Simulation summary

When the V(B)^{×} defect in w-boron monoarsenide (36-atom supercell) is calculated with DFT-PBEsol (remark: doubtful), the total spin moment per cell is 0.258 μB and the max. atomic spin moment ms is 0.050 μB.
We ran TPSS on the Sb(S) defect in rhombohedral BeCdSSe (R3m) (1/7 substitution) and found that its total spin moment per cell is 0.999 μB and its max. atomic spin moment ms is 0.219 μB.
When the C(N) defect (next to 1 Al and 3 In) in rhombohedral InAlN2 (R3m) (1/14 substitution) is calculated with DFT-HSE06 (remark: doubtful), the total spin moment per cell is 1 μB.
We ran DFT (LDA) on the As(S) defect (site 1 of 2) in monoclinic InPS4 (C2) (25% As-doped, under +0.75% (100) epitaxial strain) (remark: doubtful: the moment doesn't fit the electron count, so bands are partly filled on this k-mesh) and found that its total spin moment per cell is 0.642 μB and its max. atomic spin moment ms is 0.175 μB.
When Fe substituting for Mn in MnSiO4 (Cmmm) (1 in 6) is calculated with DFT-PBE, the total spin moment per cell is 1 μB and the max. atomic spin moment ms is 2.597 μB.
We ran DFT-PBE on the Cr(Mn)^{×} defect in cubic manganese thiochromite (MnCr2S4) (Fd-3m) (28-atom supercell) and found that its total spin moment per cell is 5 μB and its max. atomic spin moment ms is 4.174 μB.
When the V(P)^{×} defect in a sheet of boron monophosphide (BP) (32-atom supercell) is calculated with DFT (LDA), the total spin moment per cell is 0.995 μB and the max. atomic spin moment ms is 0.242 μB.
We ran DFT (LDA) on the V(Pb)^{×} defect (site 2 of 4) in monoclinic SnPb4S3Te2 (Cm) (30-atom supercell) and found that its total spin moment per cell is 0.000 μB and its max. atomic spin moment ms is 0.000 μB.
When the Si(N) defect in monoclinic ZnN4H8Br2 (C2/m) (1/8 substitution) is calculated with DFT (LDA), the total spin moment per cell is 1 μB.
We ran DFT-PBEsol on the N(O) defect in ilmenite-type lithium metaarsenate (1/24 substitution) and found that its total spin moment per cell is 0.999 μB and its max. atomic spin moment ms is 0.565 μB.
We ran DFT-r2SCAN on a neutral N interstitial in ZnGeN2 (P3m1) (36-atom cell) (remark: doubtful) and found that its total spin moment per cell is 0.031 μB and its max. atomic spin moment ms is 0.002 μB.
When the V(Al)^{×} defect in monoclinic AlBN2 (Pm) (32-atom supercell) is calculated with DFT-PBEsol, the total spin moment per cell is 1 μB and the max. atomic spin moment ms is 0.191 μB.
We ran r2SCAN+D3(BJ)-ATM on the V(Ce)^{×} defect in orthorhombic Th2CeO6 (Immm) (36-atom supercell) and found that its total spin moment per cell is 4 μB and its max. atomic spin moment ms is 0.401 μB.
When a neutral H interstitial in rock-salt SrS (Fm-3m) (32-atom cell) is calculated with DFT-PBE, the total spin moment per cell is 1 μB and the max. atomic spin moment ms is 0.146 μB.
We ran r2SCAN+D3(BJ) on Te substituting for I in CsRbSnI6 (F-43m) (16.7% Te) (remark: doubtful) and found that its total spin moment per cell is 1.031 μB and its max. atomic spin moment ms is 0.382 μB.
We ran DFT (LDA) on a neutral Al vacancy in zinc-blende AlP (F-43m) (54-atom cell) (remark: doubtful: the moment doesn't fit the electron count, so bands are partly filled on this k-mesh) and found that its total spin moment per cell is 1.25 μB and its max. atomic spin moment ms is 0.207 μB.
When the Li(i)^{×} defect in tetragonal BSbO4 (I-4) (24-atom supercell) is calculated with r2SCAN+D4, the total spin moment per cell is 1 μB and the max. atomic spin moment ms is 0.232 μB.
When N substituting for O (site 1 of 9) in La5YO9 (Cm) (1 in 18) is calculated with DFT-PBEsol, the total spin moment per cell is 1 μB and the max. atomic spin moment ms is 0.606 μB.
We ran DFT-PBE on a neutral Al interstitial in GaAl4As5 (Cm) (30-atom cell) (remark: doubtful) and found that its total spin moment per cell is 0.334 μB and its max. atomic spin moment ms is 0.020 μB.
When the Bi(Hf) defect in rhombohedral Mn2HfTiO6 (R3) (1/4 substitution) is calculated with DFT-PBEsol, the total spin moment per cell is 1 μB and the max. atomic spin moment ms is 4.471 μB.
When the V(W)^{×} defect in 2H-tungsten(IV) selenide (24-atom supercell) is calculated with rev-vdW-DF2 (remark: doubtful: the moment doesn't fit the electron count, so bands are partly filled on this k-mesh), the total spin moment per cell is 0.748 μB and the max. atomic spin moment ms is 0.098 μB.
When O substituting for N in AlN (F-43m) (1 in 27) is calculated with DFT-r2SCAN (remark: doubtful), the total spin moment per cell is 0.333 μB and the max. atomic spin moment ms is 0.001 μB.
We ran r2SCAN+rVV10 on Sb substituting for Si in ZnSnSi2O7 (C2) (1 in 6) (remark: doubtful) and found that its total spin moment per cell is 0.988 μB.
When the V(Hf)^{×} defect in anatase hafnium dioxide (30-atom supercell) is calculated with DFT-PBE, the total spin moment per cell is 4 μB and the max. atomic spin moment ms is 0.569 μB.